the aqueous reaction H2O2 + SiCl(OH)2(NHSiH3) → SiH3(NH2) + SiCl(OH)2(OOH), undissociated molecules at 1 mol/L in pure water, no explicit solvent by LC-ωPBE-D3(BJ)/SMD//B3LYP-D4 (remark: checked against only a few measurements) → Gibbs energy of reaction at 25 °C 1.4 kJ/mol
the aqueous reaction HOCl + GeH(OH)2(SiH3) → HCl + GeH(OH)2(OSiH3), undissociated molecules at 1 mol/L in pure water, no explicit solvent by LC-ωPBE-D3(BJ)/SMD//B3LYP-D4 (remark: checked against only a few measurements) → Gibbs energy of reaction at 25 °C -368.2 kJ/mol